Simulation summary

Formula; System; Functional; Remark; QCC C_Q for In-115 [MHz]
InGaZnO4 in a low-density amorphous state at 5.53 g/cm³; "In atom (bonded to 5 O; 3.85 Å from the defect) at interstitial H (charge +1; as a hydroxyl; nearest metals Zn at 2.6 Å, In at 2.7 Å, In at 2.8 Å, Ga at 3.2 Å and Ga at 3.2 Å)"; HSE06 on r2SCAN geometries; "such values missed their lab check, which had only other elements; a learned potential made the glass; includes a lasting rearrangement of the glass"; -135